* reaction MoBr2(CO)2(g) + e⁻ → MoBr(CO)2⁺(g) + Br⁻(g) + e⁻: ωB97M-V//ωB97X-D3(BJ) (remark: not checked against measurements; a ground state's spin is unsure) thermodynamic energy threshold E_thr at 0 K 7.85 eV
* gas-phase reaction Sb(OiPr)3 → SbH(OiPr)2 + Me2CO: ωB97M-V//PBE0-D3(BJ) (remark: not checked against measurements) single-step enthalpy barrier at 298 K 173.1 kJ/mol, ΔG^‡ for one step at 298 K, 1 bar 175 kJ/mol, ΔG^‡ for one step at 500 K, 1 bar 175 kJ/mol, ΔG^‡ for one step at 700 K, 1 bar 175 kJ/mol
* 4H-carborundum in P6_3mc, Cr substituting for Si, on the 2b site with 4 C neighbours at a mean 1.89 Å: hybrid DFT (HSE06) nearest-neighbor Cr-C distance (charge state -2) 2.03 Å, distance of the Cr atom from the lattice site, charge -2 0.03 Å
* OH_Se defect in free-standing single-layer 2H-MoSe2: rev-vdW-DF2 (remark: such values missed their lab check) (0/+) donor level above the valence band 0.98 eV, (0/+) donor level below the conduction band 0.51 eV, absolute (+1/0) transition level (vacuum level = 0) -4.55 eV
* free-standing SnO monolayer with S at the O site: dielectric-dependent range-separated hybrid r²SCAN (remark: a further charge may be stable) charge state with the lowest formation energy at midgap E_F 0.00 e, stable charge state, max. 1 e, q_min (stable charge states) -1 e
* a shorted capacitor of polar (Pca21) Hf0.5Zr0.5O2 (001) between RuAl(110) electrodes, 8 cation planes thick, ordered alloy, CsCl-type RuAl strained to fit the film, abrupt single-domain model, polarization counted from cubic fluorite, polarized from bottom to top, with one O vacancy in the outermost layer at the top interface, one per 79 Å², neutral cell, planes counted from the interface that the polarization points away from: r²SCAN+rVV10 (remark: not checked against measurements) average cation charge from Bader analysis in cation layer 7 2.66 e, average cation charge from Bader analysis in cation layer 8 2.28 e
* an isolated pair of neutral Mg and P atoms, lowest electronic state found, relative to the separate atoms: scalar-relativistic MP2 (remark: not checked against measurements) E_int at R = 0.125 Å 9280.7 eV, E_int at R = 0.15 Å 6842.2 eV, E_int at R = 0.2 Å 4028.5 eV, E_int at R = 0.25 Å 2534.3 eV, E_int at R = 0.3 Å 1687.3 eV, E_int at R = 0.35 Å 1184.9 eV
* diamond-cubic germanium in Fd-3m, interstitial Li, charge +1, no free-carrier scattering, 1e20 defects/cm³: HSE06 (partly with r²SCAN force constants) + T-matrix and Boltzmann transport (remark: the same calculation in r2SCAN missed its lab check on dopants that give free carriers) lattice thermal conductivity at room temperature with defect scattering from force-constant changes only (defect mass neglected) 60.0 W/mK
* cleavage of the Ta(NH2)3–NH2 bond in gas-phase Ta(NH2)4: r²SCAN-D4//ωB97X-D3(BJ) (remark: not checked against measurements) dissociation energy at 0 K 3.93 eV
* surface reaction NH3_ads → NH2_ads + H_ads on Ir(111) with 7.8 × 10¹⁴ cm⁻² of preadsorbed NH, 1.03 nm² cell: rev-vdW-DF2 N-H bond length in the transition state (breaking bond) 1.65 Å, abs(ν_imag) at the TS, rigid slab 363 1/cm, net adsorbate charge at the transition state from Bader analysis -0.20 e, ZPE correction to the forward barrier -0.19 eV
* rocksalt MgO with 5 Mg replaced by Be in a supercell of 16 formula units, one quasi-random cell, stress-free, space group P1, pseudocubic axes a ≤ b ≤ c: DFT (LDA) (remark: not checked against measurements) lattice constant a 3.987 Å, cell length b 4.140 Å, cell length c 4.239 Å, formula unit volume V_fu 17.48 Å³, maximum deviation of the cell angles from 90° 1.7 degrees
* perovskite SrTiO3 with 4 Ca for Sr in 8 formula units, one quasi-random cell, (001) film at +3% biaxial strain, space group Pm, pseudocubic axes a ≤ b: DFT (PBEsol) (remark: the same calculation in PBEsol on the r2SCAN+rVV10 structure missed its lab check; for one orientation of the dopants) electronic dielectric constant along a 5.16, electronic dielectric constant ε_∞ along b 5.34, optical permittivity ε_∞ along c 5.72
* unmodified (-111) face of monoclinic-phase HfO2, reaction Hf(hfac)3* + Hhfac(g) → Hf(hfac)4* + H* (on O) at a top Hf atom (originally bonded to 6 O), 1.31 nm² cell: r²SCAN+rVV10 (remark: not checked against measurements; a state may be metastable; crowded by its periodic images) ΔE of ligand uptake -1.34 eV
* SiO2 on the polar planes of SiC (4H polytype), Si atom (bonded to 3 O at 1.62 to 1.65 Å; 1.4 Å from the defect's centre; 4.6 Å into the amorphous SiO2 from the interface at the C face (000-1) of 4H-SiC) at an O vacancy (charge 0; 3.8 Å into the amorphous SiO2 from the interface at the C face (000-1) of 4H-SiC) in a stack: HSE06 ΔSCF (remark: atoms' shifts narrowly missed their lab check; one small model of the interface; the frozen core made Si's shifts 12% too large in test molecules; includes this model's interface dipole) E_B(Si 2p) − ⟨E_B⟩(Si 2p inside defect-free 4H-SiC) 2.04 eV
* three-pulse thermal ALD process for Al3Ta with TaBr5 first, AlCl3 second and H2 third on Al-terminated Al3Ta(110), doses: 10 Pa for 2 s then 100 Pa for 10 s then 100 Pa for 10 s, with 5 s purges: a mean-field microkinetic model on RPBE//rev-vdW-DF2 (worse than guessing on published processes) (remark: this model missed its lab check; saturation is unsure, as dense layers rebuild the surface; no growth of Al3Ta, with solid TaCl4 favoured; that may be false, as this functional puts deposition too far uphill) net GPC (Al, 100 °C) 0.00 atoms/nm², net GPC (Ta, 100 °C) 0.00 atoms/nm²
* gas-phase dissociation NbF5(AsH3)⁺ (in loosely held pieces) → NbF4(AsH3) + F⁺: ωB97M-V//ωB97X-D3(BJ) (remark: not checked against measurements) ΔE of dissociation at 0 K 13.13 eV
* gas-phase reaction MoCpEt(CO)3 → MoCp(CO)3 + Et: a collision-limit estimate on PBE0-D3(BJ) (remark: not checked against measurements) common logarithm of an upper bound on the high-pressure-limit rate constant in s⁻¹ at 200 °C 2.1, common logarithm of an upper bound on the high-pressure-limit rate constant in s⁻¹ at 300 °C 5.2, common logarithm of an upper bound on the high-pressure-limit rate constant in s⁻¹ at 400 °C 7.5
* a-InGaZnO4 (cooling rate 270 K/ps), O atom (bonded to 2 In and 1 Ga; 3.07 Å from the defect) at interstitial H (charge +1; as a hydroxyl; nearest metals Zn at 2.6 Å, In at 2.6 Å, In at 2.7 Å, Ga at 3.4 Å and Ga at 3.4 Å): DFT (r2SCAN) (remark: not checked against measurements; a learned potential made the glass; without the cell's charged background, about 0.2 eV higher per unit of positive charge; with the core hole its sign may differ) O 1s binding energy shift in the initial-state approximation, relative to the O mean in the pristine film 0.44 eV, initial-state O 1s core-level shift (CLS) from the same atom's binding energy in the pristine structure -0.03 eV
* hydrolytic cleavage in water of the silicon–fluorine bond on a halogen-etched silicon surface modeled as a SiH2(SiH3)–F cluster, 3 further explicit waters, in pure water, associative path: ωB97M-V/C-PCM//B3LYP-D4 (remark: this method missed its lab check) Gibbs free energy of the reactant complex relative to the separated reactants at 25 °C 19.1 kJ/mol, relative Gibbs energy of intermediate 1 (adduct, 25 °C, separated reactants = 0) 18.9 kJ/mol, free energy of intermediate 2 (an adduct) with respect to the isolated reactants at 25 °C 75.9 kJ/mol, ΔG of the product complex vs. separated reactants (25 °C) 34.2 kJ/mol
* gaseous LaFCl2, name: dichlorofluorolanthanum: B2GP-PLYP-D3(BJ)//ωB97X-D3(BJ) vertical ionization energy 11.03 eV
* La⁺ + Br + 2e⁻ channel of gas-phase LaBr electron ionization: CCSD(T)//ωB97X-D3(BJ) (remark: not checked against measurements; includes a large, rough spin-orbit shift; a ground state's spin is unsure; an atom's spin-orbit lowering may be too small) thermodynamic energy threshold E_thr at 0 K 10.01 eV
* Rh(C2H4)2(acac) adsorbed on Rh(111) precovered with 15.9 Si per nm², 1.57 nm² cell, acac: acetylacetonate: optB88-vdW//rev-vdW-DF2 (remark: the same calculation in rev-vdW-DF2 missed its lab check on clean surfaces; it may split as it lands; it binds differently on the clean surface) shift in adsorption energy vs. the clean surface (positive if weaker) 1.28 eV
* gas-phase reaction SiCl(CH3)3 + cyclo[OSiH2OSiH2] → Si(CH3)3(OSiH2OSiH2Cl), second reactant: a molecular model of a siloxane ring of two Si; surface modeled: silica: ωB97X-D3(BJ) entropy of reaction at 298 K and 1 bar -133.0 J/(mol K), reaction zero-point energy change ΔE_ZPE 3.9 kJ/mol
* hcp-Ru STGB (11-21)[1-100] with F solute, one solute atom per 0.84 nm²: DFT (r2SCAN) (remark: not checked against measurements; the host has moments that may be an artifact) free surface segregation energy E_seg (bulk Ru substitutional reference, most stable site on either fracture surface, exothermic negative) -5.65 eV